moschelite (HgI) in I4/mmm, under 1 GPa by LDA -> effective mass of electrons 0.17 m₀
antifluorite Na2O by r2SCAN+D3(BJ) -> effective mass of electrons 0.37 m₀
ordered Ga0.5Al0.5Sb in Cm, under +6.75% shear between [100] and [010] by vdW-DF-cx (remark: doubtful: the gap is so narrow that the bands may be inverted) -> effective mass of electrons 0.03 m₀
MgZn2Se3 in P3m1 by LDA (VWN) -> effective mass of electrons 0.11 m₀
SnSi5C6 in Cm by GFN1-xTB (tight binding) (remark: doubtful) -> effective mass of electrons 0.43 m₀
GaPSe4 in I-4, (001) biaxial strain, ε_∥ = -3.6%, ε_⊥ = 0 by revPBE+D3(BJ) (remark: doubtful: it relaxed to a cell whose proportions differ from the given one's by over 8%) -> effective mass of electrons 0.60 m₀
Sc2SeTe2, 2D form, uniaxial strain of +2.4% in the sheet plane, transverse to the shortest primitive vector by PBE (remark: doubtful) -> effective mass of electrons 0.57 m₀
ordered AlP0.2As0.4Sb0.4 in Cm by mBJ -> effective mass of electrons 0.41 m₀
Cd3Zn3S5Se in Cm, +1% (001) biaxial strain by optB88-vdW -> effective mass of electrons 0.14 m₀
SrAl2TiO6 in R32, at 5 GPa by PBEsol (remark: doubtful) -> effective mass of electrons 2.74 m₀
ZrSi2O6 in C222 by GLLB-SC -> effective mass of electrons 0.65 m₀
Mg2ScGa3O8 in Cm, (001) biaxial strain, ε_∥ = +1.5%, ε_⊥ = 0 by PBE -> effective mass of electrons 0.29 m₀